First-principles data

We ran SCAN on Al6N5P (space group Cm) and found that its hole effective mass (harmonic mean over directions) is 0.385 m0.
When ilmenite-type MnSnO₃ ((0001) in-plane biaxial strain of -3%) is calculated with LDA+U, the highest spin magnetic moment among all atomic sites is 4.598 Bohr magnetons.
We ran PBE on Sc₄In₃N₇ (space group C2/m, monoclinic) and found that its transverse acoustic velocity vT in polycrystalline form is 4.301 km s⁻¹ and its Debye temperature from elastic constants is 617.7 K.
We ran PBE on HfNb (space group Pm-3m, cubic) and found that its heat of formation is 0.13 eV per atom.